Calculated properties

According to VASP (PBE), NV⁻ in 3C-SiC with side C at (+2, +2, −1)% strain has an axial zero-field splitting (ZFS) constant D of 1326 MHz, a zero-field splitting parameter E of 530 MHz and an isotropic hyperfine coupling of ¹³C at C1 of 40.4 MHz.
At the DFT code (PBE, 216 sites) level, the NV defect in diamond (charge state −1, back Si) with strain components (0, −1, −0.5) in percent shows an axial zero-field splitting (ZFS) constant D of 2229 MHz, a zero-field splitting parameter E of 27.4 MHz and a ¹³C dipolar hyperfine coupling b at C1 of 24.0 MHz.